Calculated properties

Mo in place of one Ti atom 3.1 Å below the Si/Ti-terminated TiSi(210) surface, axes b < c < a by BEEF-vdW on rescaled rev-vdW-DF2 geometries (remark: the same calculation in rev-vdW-DF2 missed its lab check on pure metals) -> substitutional formation energy E_form (Mo supplied by solid molybdenum, Ti removed to solid titanium) 0.75 eV, impurity segregation energy, E(this site) − E(same site type 5.1 Å deep) -0.10 eV
Sc-terminated ScSi(010) slab with Ag substituted at one Sc site 2.6 Å below the surface, in the c < a < b setting by RPBE on rescaled rev-vdW-DF2 geometries (remark: the same calculation in rev-vdW-DF2 missed its lab check on pure metals) -> substitutional formation energy E_form (Ag supplied by solid silver, Sc removed to solid scandium) 2.38 eV, impurity segregation energy, E(this site) − E(same site type 4.8 Å deep) -0.02 eV
Rh in place of one Ru atom 4.2 Å below the Al/Ru-terminated RuAl(110) surface by rev-vdW-DF2 (remark: this method missed its lab check on pure metals) -> substitutional formation energy E_form (Rh supplied by solid rhodium, Ru removed to solid ruthenium) -1.00 eV
Hf-for-Si substitution at one site in the top plane of the Si-terminated C49-TiSi2(021) surface, a shortest, c intermediate, b longest axis by BEEF-vdW on rescaled rev-vdW-DF2 geometries (remark: the same calculation in rev-vdW-DF2 missed its lab check on pure metals; the real surface would probably be partly covered by its own adatoms; metastable, as the impurity lies lower away from the site) -> substitutional formation energy E_form (Hf supplied by solid hafnium, Si removed to solid silicon) 0.92 eV, impurity segregation energy, E(this site) − E(same site type 5.4 Å deep) -0.42 eV
single rhodium atom in place of Ni in the top plane of the ferromagnetic Ni (100) surface by BEEF-vdW on rescaled rev-vdW-DF2 geometries (remark: the same calculation in rev-vdW-DF2 missed its lab check on pure metals) -> Rh_Ni defect formation energy (μ_Rh from solid Rh, μ_Ni from ferromagnetic bulk Ni) 0.03 eV, impurity segregation energy, E(this site) − E(same site type 5.2 Å deep) -0.08 eV
Sc substituting for one Rh atom at a depth of 4.3 Å in Rh(111) by r²SCAN+rVV10 on rescaled rev-vdW-DF2 geometries (remark: the same calculation in rev-vdW-DF2 missed its lab check on pure metals; the slab may have a lower magnetic state) -> substitutional formation energy E_form (Sc supplied by solid scandium, Rh removed to solid rhodium) -2.06 eV
Si-terminated IrSi(011) slab with Nb substituted at one Si site 2.7 Å below the surface, shortest axis b, longest axis c by BEEF-vdW on rescaled rev-vdW-DF2 geometries (remark: the same calculation in rev-vdW-DF2 missed its lab check on pure metals; a whole plane shifted sideways, so it may depend on the slab's size) -> substitutional formation energy E_form (Nb supplied by solid niobium, Si removed to solid silicon) 0.84 eV
Ge on W's site in amorphous W50Si20N30, mean over sites by PBEsol on r²SCAN geometries (remark: not checked against measurements; a learned potential made the glass) -> substitution energy relative to bulk Ge and bulk W 1.41 eV
one Mg dopant at a first-layer Ru lattice site of the Ru(10-11) slab by RPBE on rescaled rev-vdW-DF2 geometries (remark: the same calculation in rev-vdW-DF2 missed its lab check on pure metals) -> substitutional formation energy E_form (Mg supplied by solid magnesium, Ru removed to solid ruthenium) -0.93 eV, impurity segregation energy, E(this site) − E(same site type 4.4 Å deep) -1.51 eV
one substitutional zirconium atom on the molybdenum sublattice 2.4 Å below the hexagonal MoSi2(10-11) surface terminated by silicon by RPBE on rescaled rev-vdW-DF2 geometries (remark: the same calculation in rev-vdW-DF2 missed its lab check on pure metals) -> substitutional formation energy E_form (Zr supplied by solid zirconium, Mo removed to solid molybdenum) 0.39 eV, impurity segregation energy, E(this site) − E(same site type 4.6 Å deep) 0.15 eV
single Mg-for-Ni substitution 3.3 Å under the mixed Ni–Si termination of NiSi(010), shortest axis b, longest axis c by RPBE on rescaled rev-vdW-DF2 geometries (remark: the same calculation in rev-vdW-DF2 missed its lab check on pure metals) -> Mg_Ni defect formation energy (μ_Mg from solid Mg, μ_Ni from ferromagnetic bulk Ni) 2.35 eV, impurity segregation energy, E(this site) − E(same site type 5.0 Å deep) -0.11 eV
Si-terminated ZrSi2(021) slab with Sc substituted at one Si site 5.6 Å below the surface, lattice parameters c < a < b, Sc relaxed off-site by rev-vdW-DF2 (remark: this method missed its lab check on pure metals) -> substitutional formation energy E_form (Sc supplied by solid scandium, Si removed to solid silicon) 1.21 eV
substitutional In at the Ti site 5.1 Å below the Si/Ti-terminated Ti5Si3(0001) surface by r²SCAN+rVV10 on rescaled rev-vdW-DF2 geometries (remark: the same calculation in rev-vdW-DF2 missed its lab check on pure metals; the slab may have a lower magnetic state) -> energy change on replacing one titanium atom with indium drawn from gaseous InH3 less 3/2 H2, the removed atom going to solid titanium -0.15 eV
Sb_Ta in a-Ru37Ta37N26, unweighted average over sites by RPBE on r²SCAN geometries (remark: not checked against measurements; a learned potential made the glass; only 2 sites gave a value) -> substitution energy relative to bulk Sb and bulk Ta 2.38 eV
one Ti dopant at a first-layer Mo lattice site of the Mo(111) slab by r²SCAN+rVV10 on rescaled rev-vdW-DF2 geometries (remark: the same calculation in rev-vdW-DF2 missed its lab check on pure metals) -> substitutional formation energy E_form (Ti supplied by solid titanium, Mo removed to solid molybdenum) -0.81 eV, impurity segregation energy, E(this site) − E(same site type 5.2 Å deep) -0.25 eV
W_Zr in a-Cu50Zr50, unweighted average over sites by PBEsol on r²SCAN geometries (remark: not checked against measurements; a learned potential made the glass; only 1 site gave a value) -> substitution energy relative to bulk W and bulk Zr 1.29 eV
Ir substituting for one Ti atom at a depth of 4.5 Å in Ti(0001) by RPBE on rescaled rev-vdW-DF2 geometries (remark: the same calculation in rev-vdW-DF2 missed its lab check on pure metals; magnetic, but relaxed without spin) -> substitutional formation energy E_form (Ir supplied by solid iridium, Ti removed to solid titanium) -1.35 eV
Sc in place of one Si atom 4.4 Å below the Co/Si-terminated CoSi(100) surface by RPBE on rescaled rev-vdW-DF2 geometries (remark: the same calculation in rev-vdW-DF2 missed its lab check on pure metals; the clean slab may be magnetic) -> substitutional formation energy E_form (Sc supplied by solid scandium, Si removed to solid silicon) 0.95 eV
Ni in place of one Al atom 5.7 Å below the Al-terminated NiAl(100) surface by BEEF-vdW on rescaled rev-vdW-DF2 geometries (remark: the same calculation in rev-vdW-DF2 missed its lab check on pure metals; the clean slab may be magnetic) -> substitution energy relative to bulk Al and ferromagnetic bulk Ni 1.07 eV
Al-terminated Al3Ti(110) with one Ti atom 4.0 Å below the surface replaced by Zr by r²SCAN+rVV10 on rescaled rev-vdW-DF2 geometries (remark: the same calculation in rev-vdW-DF2 missed its lab check on pure metals) -> substitutional formation energy E_form (Zr supplied by solid zirconium, Ti removed to solid titanium) -0.07 eV
Nb occupying a single Si vacancy 0.6 Å below the δ-Ni2Si(100) surface with Ni termination, shortest axis b, longest axis c by r²SCAN+rVV10 on rescaled rev-vdW-DF2 geometries (remark: the same calculation in rev-vdW-DF2 missed its lab check on pure metals; the clean slab may be magnetic) -> substitutional formation energy E_form (Nb supplied by solid niobium, Si removed to solid silicon) 1.96 eV
B_W in a-W39Si23N38, unweighted average over sites by PBEsol on r²SCAN geometries (remark: not checked against measurements; a learned potential made the glass) -> substitution energy relative to bulk B and bulk W 0.71 eV
In_Ni in a-Ni60Nb40, unweighted average over sites by PBEsol on r²SCAN geometries (remark: not checked against measurements; a learned potential made the glass; only 2 sites gave a value) -> substitution energy relative to bulk In and bulk Ni 1.22 eV
Nb_Ni in a-Ni60Nb40, unweighted average over sites by RPBE on r²SCAN geometries (remark: not checked against measurements; a learned potential made the glass; only 2 sites gave a value) -> substitution energy relative to bulk Nb and bulk Ni 1.03 eV